Simulation summary

| formula | space group | case | method | remark | result |
|---|---|---|---|---|---|
| Zn₂HgTeSe₂ | #44 | - | HISS | - | theoretical VBM–CBM gap 1.31 eV |
| ZrV3CN3 | Amm2 | - | r²SCAN | - | DOS near EF (about ±0.2 eV) 0.407 states/eV per atom |
| Ga₄InAlP₂Sb₄ | #8 | - | r2SCAN+SOC | doubtful: it includes the strain energy of another functional's geometry | E_f -0.23 eV atom⁻¹ |
| PdNiPt₈ | #83 | +1.6% biaxial strain in the (001) plane | EAM (force field) | - | E(ε) − E(0) 5.249 meV per atom; half-trace of the in-plane stress tensor (compression negative) 3.462 GPa |
| Ge₃S₂Se | #15 | - | HSE06 | - | theoretical VBM–CBM gap 0.17 eV |
| Sn₂PbSrO₆ | #146 | +1.6% uniaxial strain along [0001] | rMGGAC | doubtful: the run may have ended in a false, metastable or unconverged electronic or spin state | theoretical direct gap Eg,dir 3.235 eV |
| Cd₃Ca₂Se₄Te | #8 | +2.25% uniaxial strain along [100], other dimensions held | CAM-B3LYP | - | theoretical VBM–CBM gap 3.68 eV |
| AlBiS₃ | #11 | - | PBEsol | - | directionally averaged hole effective mass (harmonic mean) 0.478 m_e; GH 21.72 GPa; VRH Young's modulus 55.87 GPa; Poisson's ratio from the Hill-averaged bulk and shear moduli 0.286; longitudinal sound velocity vl (polycrystalline) 3.885 km/s |